Simulation summary

According to PBEsol, La substituting for Ba in Ba2Pt3ZnSi4 (C222) (1 in 6) has a substitution energy of -1.4 eV.
According to rVV10, Se substituting for O (site 1 of 3) in thortveitite-type Ca2As2O7 (C2/m) (1 in 21) (remark: doubtful: it includes the strain energy of another functional's geometry) has a substitution energy of 3.9 eV.